| Formula | Symmetry | System | Theory | Result |
|---|---|---|---|---|
| MoS2 | - | Mo knock-on, 2H stacking, 6 S nearest neighbours, 0 K, 150-atom cell with r2SCAN+rVV10 lattice parameters, initial velocity roughly 3° from [10-10], at 65° to a bond, line of flight passing 1.4 Å from the Mo atom 2.8 Å ahead, individual trajectory for a 51.4 eV recoil | r2SCAN molecular dynamics | time of maximum potential energy 98.5 fs; PKA displacement at the potential energy maximum 4.00 Å; Mo–Mo distance of closest approach in the simulation cell 1.81 Å; minimum Mo–S distance reached in the cell 1.85 Å; S–S distance of closest approach in the simulation cell 1.74 Å |
| HfO2 | - | Hf knock-on, baddeleyite-type monoclinic phase, a < b < c, β = 99°, 7 O neighbours, 192 atoms at 0 K, PKA launched ≈3° from [001], at 31° to the closest bond vector, impact parameter 1.1 Å to the O atom 1.8 Å along the path, one run with a 39.1 eV PKA | r2SCAN molecular dynamics | time of maximum potential energy 135.7 fs; PKA displacement at the potential energy maximum 3.76 Å; Hf–Hf distance of closest approach in the simulation cell 2.30 Å; minimum Hf–O distance reached in the cell 1.67 Å; O–O distance of closest approach in the simulation cell 2.06 Å |
| BN | - | recoiling B atom, hexagonal BN structure, bonded to 3 N, 192-atom cell at 0 K, at r2SCAN+rVV10's lattice, kicked along [1 -0.49 -0.51 -0.02], 31° from pointing at a bonded neighbour, on a line that passes 0.1 Å from the B atom 2.5 Å ahead, one trajectory after a recoil of 67.5 eV | r2SCAN molecular dynamics | time of maximum potential energy 24.7 fs; PKA displacement at the potential energy maximum 1.86 Å; B–B distance of closest approach in the simulation cell 1.12 Å; minimum B–N distance reached in the cell 0.87 Å; N–N distance of closest approach in the simulation cell 1.26 Å |
| MgO | Fm-3m | recoiling O atom, bonded to 6 Mg, 184-atom cell at 0 K, kicked along [0.63 1 -0.58], 40° from pointing at a bonded neighbour, on a line that passes 0.9 Å from the Mg atom 3.5 Å ahead, one trajectory after a recoil of 81 eV | r2SCAN molecular dynamics | time of maximum potential energy 66.7 fs; PKA displacement at the potential energy maximum 5.75 Å; Mg–Mg distance of closest approach in the simulation cell 1.32 Å; minimum Mg–O distance reached in the cell 1.05 Å; O–O distance of closest approach in the simulation cell 1.25 Å |
| AlN | P63mc, hexagonal | Al knock-on, wurtzite lattice, 4 N nearest neighbours, simulation cell of 192 atoms at 0 K, initial velocity at roughly 3° to [0001] and 3° to the direction towards a bonded neighbour, along a line passing 0.1 Å from the N atom 1.9 Å in front, a single 106 eV recoil event | r2SCAN molecular dynamics | time of maximum potential energy 59.9 fs; PKA displacement at the potential energy maximum 2.44 Å; Al–Al distance of closest approach in the simulation cell 1.70 Å; minimum Al–N distance reached in the cell 0.93 Å; N–N distance of closest approach in the simulation cell 1.21 Å |